[PBEsol] CoCuAl3 [P3m1]: energy of formation = -0.4 eV/atom
[PBE] SrIr2 [#227]: density of states within about 0.2 eV of the Fermi level = 1.036 states/eV per atom